Calculated properties

Within transition-state theory on r²SCAN+rVV10, the reaction HfCl4 → HfCl3* + Cl* at a full inhibitor layer of pyridine (bound by pyridine → C5H4N* + ½ H2; 4.7 per nm²), less one molecule per cell, on clean Cu(111) surface (1.48 nm² surface unit cell, gas-phase pressure of 10 Pa) (remark: not checked against measurements; from a constrained structure, not a true saddle; the inhibitors move aside, over an unknown barrier; the product can fall back, so it assumes a further step that takes 1 s; the top may be a constrained point on the way into the layer; with estimated vibrations) is found to have a log10 of the net turnover frequency in s⁻¹ at 150 °C, neglecting competing reactions of -3.7, a log10 of the net turnover frequency in s⁻¹ at 250 °C, neglecting competing reactions of -5.3 and a log10 of the net turnover frequency in s⁻¹ at 350 °C, neglecting competing reactions of -6.4.
A surface O atom (bonded to Si, and to Xe of the adsorbate; accepting an H bond from O; 0.7 Å below the adsorbate-free surface's top heavy atom) beside reacted XeF2 (split into FXe (on O) and F (on Si)) on amorphous SiO2 with 4.1 OH groups/nm² (coverage 0.69 × 10¹⁴ cm⁻²) was studied in r²SCAN on r²SCAN+rVV10 geometries (remark: one small patch, and a learned potential made the glass; the surface is metastable, as it has a lower form; other products may be lower), where its ground-state QTAIM charge of O equals -1.30 e and its Bader charge on core-ionised O, counting the hole's positive charge equals -0.81 e.
gaseous Y(MeCp)2 (name: bis(methylcyclopentadienyl)yttrium) was studied in ωB97M-V//ωB97X-D3(BJ) (remark: spin-contaminated), where its Y 5s character of the excess-electron orbital in the relaxed anion equals 48 %, its Y 4d character of the excess-electron orbital in the relaxed anion equals 33 %, its C 2p character of the excess-electron orbital in the relaxed anion equals 5 %, its weight of the relaxed anion's excess-electron orbital outside the span of the occupied free-atom shells equals 13 % and its excess-electron orbital RMS radius (optimised anion) equals 2.6 angstrom.
Within HSE, a regular Al-O bond near the interface of amorphous Al2O3 on amorphous InGaZn4O7 (1.3 Å into the amorphous Al2O3 from interface 2, total charge 0, reaction: among the atoms of Al-O + HF, a step that breaks Ga-O, In-O, Zn-F, Zn-O, O-Al, O-H, Al-O and Al-O and forms In-O, Zn-O, O-Al, O-H, O-Al, Al-O, Al-F and Al-F) (remark: one path at one site in one model; not checked against measurements) is found to have an initial-state energy relative to the isolated neutral site and gas-phase HF of 0.14 eV and a final-state energy relative to the isolated neutral site and gas-phase HF of 0.54 eV.
Within r²SCAN, an In atom (bonded to 6 O at 2.04 to 2.48 Å) in amorphous In-Ga-Zn-O (In:Ga:Zn = 5:1:3) (defect-free, melt-quenched sample 4) (remark: such values missed their lab check, which had only other elements; a learned potential made the glass; the sign means little, as η is near 1) is found to have a C_Q(¹¹⁵In) of -334 MHz and an asymmetry ηQ of the quadrupole coupling tensor of 0.93.
Zr-site Ge (GeZr) in baddeleyite (zirconia) (total magnetic moment 0 μB for q = 0 and 1 μB for q = -1) was studied in DD-r²SCAN + one-dimensional multiphonon theory with HSE06 coupling (remark: one charge is never the lowest (negative U); from an extrapolated curve; near or past the s-wave limit, so it only shows fast capture; such values missed their lab check badly, and real capture can be far faster), where its electron trapping cross-section at room temperature, direct multiphonon mechanism, trap charge 0 before capture equals 3.1e-14 cm².
An O-site vacancy (VO) in bromellite (beryllium oxide) (charge 0, atom: O with 4 Be at 1.64 to 1.66 Å, 2.7 Å from the defect) was studied in r²SCAN (remark: leaves out electrons in basins with no nucleus), where its O Bader charge q (ground state) equals -1.74 e and its Δq_Bader(O) relative to the pristine bulk equals -0.02 e.
Within HSE, an intact Si–O bond close to the interface between amorphous SiO2 and the amorphous InGaZnO4 beneath it (model 2) (2.1 Å into the amorphous SiO2 from interface 1, total charge 0, reaction: Si-O + H2O → Si-OH + H-O) (remark: one path at one site in one model; may include a change elsewhere in the stack; not checked against measurements) is found to have a forward energy barrier of 1.61 eV, an activation energy of the reverse reaction of 1.05 eV and a total-energy change from initial to final state of 0.56 eV.
the gas-phase reaction Hf(CH3O)(MeCp)2(CH3) + Si(NH2)4 → Hf(NHSi(NH2)3)(CH3O)(MeCp)2 + CH4 (second reactant: a molecular model of an amino group; surface modeled: silicon nitride) was studied in PBE0-D3(BJ)//ωB97X-D3(BJ) (remark: not checked against measurements), where its ΔrH(298 K) equals -99.8 kJ/mol.
Within LDA, perovskite-type CdTiO3 (stress-free, space group Pna21, pseudocubic axes a ≤ b ≤ c) (remark: the same calculation in r2SCAN+rVV10 missed its lab check; the cell is polar, so this may be a frozen ferroelectric's response) is found to have a wavenumber of the soft transverse optical phonon polarised along a of 78 cm⁻¹, a wavenumber of the soft transverse optical phonon polarised along b of 78 cm⁻¹, a c-axis soft-mode frequency of 92 cm⁻¹, a soft-mode fraction of the ionic dielectric constant along a of 0.27, a soft-mode fraction of the ionic dielectric constant along b of 0.27 and a Δε_soft/ε_ion along c of 0.41.
Within RPBE//r²SCAN+rVV10, the etch step HCl(g) → Cl (on 1 Hf) + H (on 1 O) (HCl splitting its H-Cl bond, starting over Hf and O) on bare amorphous HfO2 surface (simulation cell with a 1.19 nm² cross-section parallel to the surface) (remark: not checked against measurements; one patch of a glass that a learned potential made) is found to have an E_ads of the reactant prior to reaction (more negative = stronger binding) of 0.14 eV and a reaction energy relative to the separated reactants of -1.45 eV.
The ligand transfer F* + SiCl4 → Cl* + SiFCl3, which hands Cl to a top Ca atom (originally bonded to 7 F) on CaF2(111) (simulation cell with a 1.52 nm² cross-section parallel to the surface) was studied in transition-state theory on ωB97M-V//r²SCAN+rVV10 (remark: r2SCAN+rVV10 missed its lab check on barriers), where its base-10 logarithm of the forward rate per unoccupied site in s⁻¹, from the gas at 1 Torr, 150 °C equals 1.2, its base-10 logarithm of the forward rate per unoccupied site in s⁻¹, from the gas at 1 Torr, 250 °C equals 1.2, its base-10 logarithm of the forward rate per unoccupied site in s⁻¹, from the gas at 1 Torr, 350 °C equals 1.2, its log10 of the rate constant (s⁻¹) from the adsorbed state at 150 °C equals 8.1, its log10 of the rate constant (s⁻¹) from the adsorbed state at 250 °C equals 9.0 and its log10 of the rate constant (s⁻¹) from the adsorbed state at 350 °C equals 9.5.
Within CCSD(T)//ωB97X-D3(BJ), the vapor-phase elimination of atomic Cl from WCl2Br to give WClBr (remark: not checked against measurements; a ground state's spin is unsure) is found to have a 0 K bond dissociation energy of 4.37 eV.
A surface Ir atom (bonded to H and 9 Ir; 0.1 Å above the adsorbate-free surface's top heavy atom; one of 2 alike) beside the adsorbed product of the step H2 → H* + H* (H2 dissociates at a bond to H) on clean Ir(111) surface (coverage 0.98 × 10¹⁴ cm⁻²) was studied in PBEsol ΔSCF on r²SCAN+rVV10 geometries (remark: the product may have lower forms), where its Ir 4f7/2 BE (vs. EF, one-point calibration to experiment) equals 60.52 eV and its ΔBE(Ir 4f7/2) vs. the substrate peak equals -0.29 eV.
An O atom (of a hydroxyl; neighbours Ga at 1.94 Å (which has 5 O), In at 2.09 Å (5 O); H at 0.987 Å; 0.99 Å from the defect) at interstitial H (charge +1; as a hydroxyl; nearest metals Ga at 2.4 Å, Ga at 2.6 Å, In at 2.6 Å, Ga at 2.8 Å and Ga at 2.9 Å) in amorphous In-Ga-Zn-O (In:Ga:Zn = 1:4:1) was studied in LAK ΔSCF on r²SCAN geometries (remark: a learned potential made the glass; includes a lasting rearrangement of the glass; without the cell's charged background, about 0.2 eV higher per unit of positive charge), where its O 1s core-level binding energy shift relative to the O average in the defect-free film equals 0.95 eV.
Within GGA-PBEsol, the N–vacancy complex (NO–VO) in monoclinic gallium oxide (in the lowest-energy configuration along its migration path) (remark: a rival form or path lies close; not checked against measurements) is found to have a lowest eigenvalue of the elastic dipole tensor in charge state +1, with the Fermi level at the VBM (positive for lattice expansion) of 1.2 eV, an intermediate principal double-force moment of the defect (elastic dipole, positive = expansive), charge +1, Fermi level at the top of the valence band of 3.9 eV and a most positive principal value of the elastic dipole tensor for charge state +1, Fermi level pinned at the VBM (positive for an expansive defect) of 6.5 eV.
the gas-phase reaction Ta(NtBu)(NMe2)3 + NH3 → Ta(NtBu)(NH2)(NMe2)2 + HNMe2 was studied in transition-state theory on r²SCAN-D4//PBE0-D3(BJ) (remark: not checked against measurements; the barrier from the reactants' complex may be much higher), where its log10(k_obs/s⁻¹) under pseudo-first-order conditions, 100 Pa co-reactant, 200 °C equals -0.6, its log10(k_obs/s⁻¹) under pseudo-first-order conditions, 100 Pa co-reactant, 300 °C equals -0.1 and its log10(k_obs/s⁻¹) under pseudo-first-order conditions, 100 Pa co-reactant, 400 °C equals 0.3.
The reaction N-H* + N-AlMe(OiPr)* → (N)2Al(OiPr)* + CH4 (later ligand exchange; following N-H* + AlMe2(OiPr) → N-AlMe(OiPr)* + CH4; the grafted Al is bonded to one N and one NH2 of the surface) on AlN(10-10) with Al-NH2 and N-H surface groups, one on each top Al and N atom (cell cross-section 0.93 nm² parallel to the surface) was studied in transition-state theory on RPBE//r²SCAN+rVV10 (remark: r2SCAN+rVV10 missed its lab check on barriers; may be largely strain), where its decadic logarithm of the kinetic constant for passing over the barrier, k in s⁻¹, at 100 °C equals -5.5, its decadic logarithm of the kinetic constant for passing over the barrier, k in s⁻¹, at 200 °C equals -1.7, its decadic logarithm of the kinetic constant for passing over the barrier, k in s⁻¹, at 300 °C equals 0.9 and its decadic logarithm of the kinetic constant for passing over the barrier, k in s⁻¹, at 400 °C equals 2.6.
Within ωB97M-V/C-PCM//B3LYP-D4, the aqueous cleavage of the Si-N bond of Si(NH2)2F-NHSiH3 (a cluster model of silicon nitride) by HF (1 further explicit water, etchant at 1 mol/L, associative path) (remark: this method missed its lab check; probably overstates the barrier, as another protonated group would leave first; ωB97M-V's Si-N barriers are far below those from measured etch rates) is found to have a Δ‡G at 25 °C (greatest increase from the reactants or any preceding local minimum) of 84.0 kJ/mol and a common logarithm of the transition-state theory (TST) rate per bond per second in 1 molar etchant at 25 °C of -1.9.
An O atom (bonded to 1 Ga and 2 Zn at 1.88 to 1.93 Å) in a-InGaZnO4 cooled at a rate of 3 × 10¹² K/s (defect-free, melt-quenched sample 3) was studied in r²SCAN with semicore states (remark: such values missed their lab check; a learned potential made the glass), where its ¹⁷O C_Q equals 4.37 MHz.
Within r²SCAN+rVV10, a freestanding (001)-oriented rutile TiO2 (P42/mnm) film 10 cation layers thick (cell: 2×2, cell area: 84 Å², H2O uptake: 12 per face per cell) (remark: not checked against measurements; some molecules are loosely bound and turn easily; sensitive to the arrangement of H) is found to have an ECoN in cation layer 1 (numbered from the side with the higher vacuum level) of 5.5, an ECoN in cation layer 2 (numbered from the side with the higher vacuum level) of 5.8, an ECoN in cation layer 3 (numbered from the side with the higher vacuum level) of 5.9, an ECoN in cation layer 4 (numbered from the side with the higher vacuum level) of 6.0, an ECoN in cation layer 5 (numbered from the side with the higher vacuum level) of 6.0 and an ECoN in cation layer 6 (numbered from the side with the higher vacuum level) of 6.0.
In-site B (BIn) in InAs (indium arsenide) (N_defect = 1E+20 cm-3, zero defect charge) was studied in PBEsol (partly with r²SCAN force constants) + T-matrix and Boltzmann transport (remark: the same calculation in r2SCAN missed its lab check; the host's gap nearly or wholly closes in this functional), where its LTC at room temperature with a 20 nm boundary MFP equals 2.45 W/m·K, its LTC at room temperature with a 100 nm boundary MFP equals 4.65 W/m·K and its LTC at room temperature with a 1000 nm boundary MFP equals 8.59 W/m·K.
Within ωB97M-V/SMD//B3LYP-D4 with no outer waters, [Sb(C2H4NO2)(OH)2(H2O)]⁰(aq) (roughly square pyramidal, singlet, ligand bound by 1 amine N and 1 carboxyl O; ligand, in any protonation state: glycinate) is found to have a Wiberg bond order between antimony and the coordinated carboxyl oxygen of 0.46, a Sb–ligand Wiberg bond order (amine N donor) of 0.28, a lowest Wiberg index between antimony and a hydroxo ligand of 0.64, a maximum Sb–OH Wiberg bond index of 0.69 and a WBI(Sb–OH₂) of 0.09.
CoCp(CO) adsorbed on Al/Co-terminated CoAl(110) was studied in optB88-vdW//rev-vdW-DF2 (remark: the same calculation in rev-vdW-DF2 missed its lab check), where its formation energy (reference phases: Co(s), CH4(g), H2O(g), H2(g)) equals 5.62 eV.